Calculated properties

Task: estimate the rev-vdW-DF2 result for Mo((CH3)3CN)2(N(CH3)2)2 adsorbed on Mo(321) precovered with 5.4 Al per nm² (1.67 nm² cell).
Answer: shortest bond from adsorbate Mo to surface Mo 2.69 Å, shortest bond from adsorbate Mo to surface Al 2.90 Å, shortest bond from adsorbate N to surface Al 1.94 Å, shortest bond from adsorbate N to surface Mo 2.07 Å, longest C-C bond length within the adsorbate 1.56 Å and longest Mo-N bond length within the adsorbate 2.37 Å

Task: estimate the r²SCAN result for Co diffusing by the vacancy mechanism in CMo [P$\bar{6}$m2] (substitutional on the C site, paired with V_C).
Answer: Bader charge of Co (at the transition state) -0.50 e, magnetic moment of Co (at the transition state) 0.0 μB, relaxation volume (at the transition state) 9.4 Å³, shortest Co-Mo distance (at the transition state) 2.26 Å and shortest Co-C distance (at the transition state) 2.84 Å

Task: estimate the PBEsol ΔSCF on r²SCAN+rVV10 geometries result for a Ga atom (in C2H6Ga; bonded to 2 C, and to Cl of the surface) of reacted GaMe3 (split into C2H6ClGa (with Cl from the slab, with no bond to the surface) and CH3 (on Si)) on Cl/Si(100)-(2×1) (1 ML, one Cl per dimer atom) (surface coverage 0.85 nm⁻²) (remark: not checked against measurements; other products may be lower).
Answer: core-level Ga 2p3/2 binding-energy shift (relative to Ga bonded to 3 C in gaseous GaMe3) -0.07 eV

Q: What does PBEsol on r²SCAN+rVV10 geometries give for a free-standing (001) film of 8 cation layers cut from polar orthorhombic (Pca21) HfO2 (polar axis c, with 1 × (OH⁻ added on the positive face and H⁺ added on the negative face) per 26 Å² cell) (remark: not checked against measurements; sensitive to the arrangement of H)?
A: The vacuum level at the polarization's positive face minus that at its negative face is 0.27 eV.

Q: What does ωB97M-V//ωB97X-D3(BJ) give for the SnH$_2$Br⁻ + H dissociation channel of isolated SnH$_3$Br⁻ (remark: not checked against measurements)?
A: The dissociation energy at 0 K is 1.23 eV.

Task: estimate the ωB97M-V//ωB97X-D3(BJ) result for the gas-phase DEA channel SnH$_2$(AsH$_3$) + e⁻ → SnH$_2$⁻ + AsH$_3$ (remark: not checked against measurements).
Answer: thermochemical threshold energy at 0 K -0.68 eV

Task: estimate the transition-state theory on rev-vdW-DF2//r²SCAN+rVV10 result for the reaction O-H* + Si(nBu)(OH)3 → O-Si(nBu)(OH)2* + H2O (Si(nBu)(OH)3 = butyltrihydroxysilane) on a-SiO$_2$ with a surface OH coverage of 4.1 per nm² (surface cell area 1.45 nm², p = 10 Pa) (remark: this method missed its lab check on sticking probabilities; one patch of a glass that a learned potential made; the slab has a lower form; with estimated vibrations).
Answer: log10 of the rate constant of the reaction from the adsorbed state in s⁻¹ (250 °C) 1.2

Q: What does ωB97X-D3(BJ) give for gaseous NHF2 (name: difluoroamine)?
A: The Hirshfeld charge on the N atom is 0.01 e, the Hirshfeld charge on the H atom is 0.15 e and the Hirshfeld charge on each F atom is -0.08 e.